First-principles data

| Formula | Case | Functional | Remark | Infrared intensity (per cell, summed over both in-plane directions) [km/mol] |
|---|---|---|---|---|
| α-cristobalite SiO2(101) with 4.9 single silanols per nm² | band of the Hf-Cl stretch of Cl bonded to Hf (the higher in wavenumber of 2 such; one mode per cell) at the reacting site after the step Ta-O-H* + HfCl4 → Ta-O-HfCl3* + HCl (earlier: TaCl5 binds at O-H and loses Cl as HCl, then H2O replaces the grafted group's Cl with OH, releasing HCl (four times)), 1.6 nm² cell | GGA-PBEsol | not checked against measurements; the product may have lower forms; less sure, as it couples to atoms that were held; rough, from few k-points | 15 |